| crystal | symmetry | case | functional | remark | result |
|---|---|---|---|---|---|
| α-quartz SiO2(0001) with 9.7 F per nm² | - | etch step (*O)2SiF2 + CF2(g) → (*O)SiF2-CF2-*O (CF2 inserting into the Si-O back bond), 1.44 nm² cell | rev-vdW-DF2//r2SCAN+rVV10 | not checked against measurements | pre-reaction adsorption energy (negative = favorable) -0.19 eV; reaction energy from separated reactants to product -0.60 eV |
| niobium disilicide | P6222 | Ge replacing Si (Ge_Si) | r2SCAN + defect scattering theory | not checked against measurements | average residual resistivity per at.% over crystal directions, dilute limit 0.972 μΩ cm per at.%; dilute-limit defect resistivity per at.% for current along a 1.21 μΩ cm per at.%; specific residual resistivity along the c axis (dilute limit) 0.497 μΩ cm per at.% |
| reaction FCN(g) → CF(g) + N(g) | - | parent molecule: cyanogen fluoride | r2SCAN-D4//ωB97X-D3(BJ) | not checked against measurements | BDE(0 K) 7.13 eV |
| reaction CH3C(O)CHCHCHCH* + O* → CH2C(O)CHCHCHCH* + OH* on the Ir(211) surface | - | - | RPBE//rev-vdW-DF2 | not checked against measurements | reaction energy relative to isolated adsorbed species, without coadsorbate interactions -0.12 eV |
| gas-phase reaction As(iBu)Cl2 → AsCl2 + iBu | - | - | a collision-limit estimate on ωB97M-V//PBE0-D3(BJ) | not checked against measurements | upper-bound log10 k(p→∞) at 200 °C, with k in s⁻¹ -8.4; upper-bound log10 k(p→∞) at 300 °C, with k in s⁻¹ -3.4; upper-bound log10 k(p→∞) at 400 °C, with k in s⁻¹ 0.1 |
| reaction Rh(MeCp)(chd)* + O* → Rh(cyclo[C(CH2)CHCHCHCH])(chd)* + OH* on Rh(111) | - | chd: 1,3-cyclohexadiene | harmonic transition-state theory on optB88-vdW//rev-vdW-DF2 | the same calculation in rev-vdW-DF2 missed its lab check on barriers | base-10 logarithm of the per-site forward rate constant in s⁻¹ at 200 °C and unit coverages 1.5; base-10 logarithm of the per-site forward rate constant in s⁻¹ at 300 °C and unit coverages 3.4; base-10 logarithm of the per-site forward rate constant in s⁻¹ at 400 °C and unit coverages 4.8; 300 °C reverse rate constant per site at unit coverages, log10(k/s⁻¹) -12.1 |
| gaseous TiMe2⁻ | - | doublet, anion of: dimethyltitanium | ωB97X-D3(BJ) | - | Hirshfeld charge on Ti -0.19 e; Hirshfeld charge on each CH3 ligand -0.40 e; Hirshfeld atomic spin population of titanium 1.08; Hirshfeld spin population ρ_spin of each coordinated methyl group -0.04 |
| short-circuited Mo(110)/Hf0.5Zr0.5O2(001)/Mo(110) capacitor with a polar Pca2_1 film | - | 8 cation planes thick, ordered alloy, bcc Mo strained to fit the film, abrupt single-domain model, polarization counted from cubic fluorite, with 1/2 N added for each outermost cation at its top interface, polarized toward the top interface, planes counted from the interface that the polarization points away from | r2SCAN+rVV10 | not checked against measurements | local cation–anion polar displacement normal to the interface at cation plane 2 0.28 Å; local cation–anion polar displacement normal to the interface at cation plane 3 0.29 Å; local cation–anion polar displacement normal to the interface at cation plane 4 0.29 Å; local cation–anion polar displacement normal to the interface at cation plane 5 0.30 Å; local cation–anion polar displacement normal to the interface at cation plane 6 0.30 Å; local cation–anion polar displacement normal to the interface at cation plane 7 0.31 Å |
| gaseous Ir(acac) | - | acac: acetylacetonate | ωB97X-D3(BJ) | - | μ 2.35 D |
| gas-phase dissociative ionization e⁻ + Se(iPr)Cl → Se(iPr) + Cl⁺ + 2 e⁻ | - | - | r2SCAN-D4//ωB97X-D3(BJ) | not checked against measurements | thermodynamic threshold (T = 0 K) 15.76 eV |
| tungsten disilicide | I4/mmm | Li replacing Si (Li_Si) | optB86b-vdW on r2SCAN geometries | not checked against measurements; may not be converged with the cell's size | Li impurity formation energy, referenced to bulk Li and bulk Si 0.63 eV |
| HfCp2Cl2 adsorbed on bare Ru(0001) | - | molecular adsorption, coverage 0.99 nm⁻² | vdW-DF2 | at best metastable, as a reacted form is lower in r2SCAN+rVV10 | min. d(Cl–Ru), adsorbate Cl to surface Ru 2.57 Å |
| HZO | Pc | Mn replacing Hf (Mn_Hf), ordered alloy, lowest-energy configuration for each charge state | HSE | the supercell may bias an open shell's anisotropy; not checked against measurements | ΔE_f (q = 0) at a hydrostatic volume change ΔV/V_0 = -1.5% -70 meV; ΔE_f (q = 0) at a hydrostatic volume change ΔV/V_0 = +1.5% 52 meV; formation enthalpy change of the defect in charge state 0 with -2% equibiaxial strain in the (001) plane -178 meV; formation enthalpy change of the defect in charge state 0 with +2% equibiaxial strain in the (001) plane 24 meV; ΔE_f (q = 0) at -1% strain under uniaxial stress along [100] 12 meV; ΔE_f (q = 0) at +1% strain under uniaxial stress along [100] -29 meV |
| baddeleyite-type hafnium oxide | - | F–H complex (F_O–H_i), ground-state configuration in each charge state | r²SCAN | the pair may not be bound; not checked against measurements | relaxation volume in charge state +2 with the Fermi level at the valence band maximum -0.1 Å^3; ΔV_rel (q = +2, E_F = E_C) 1.6 Å^3; strain derivative of the defect formation energy, dE_f/dε, for biaxial tension in the (001) plane, q = +2, E_F at the VBM -34 meV/%; dE_f/dε (uniaxial stress ∥ [100], tensile ε > 0, q = +2, E_F = E_VBM) 53 meV/% |
| TiO2 in the rutile structure | - | I-4 phase, (001) film at 50% of the coherency strain on MoO2, ideal rutile frame with a ≤ b | GGA-PBEsol | not checked against measurements | unit-cell edge length a 4.719 Å; unit-cell dimension b 4.719 Å; c-axis lattice constant 2.902 Å; volume per f.u. 32.31 Å^3 |
| a-In–Ga–Zn–O with cation ratio In:Ga:Zn = 5:1:3 | - | O atom (bonded to 2 In, 1 Ga and 1 Zn; 2.79 Å from the defect) at interstitial H (charge +1; as a hydroxyl; nearest metals Zn at 2.6 Å, In at 2.8 Å, Zn at 2.8 Å, In at 2.9 Å and Ga at 3.0 Å) | LAK on r2SCAN geometries | such values missed their lab check; a learned potential made the glass; includes a lasting rearrangement of the glass | C_Q (e²qQ/h) of ¹⁷O -2.20 MHz |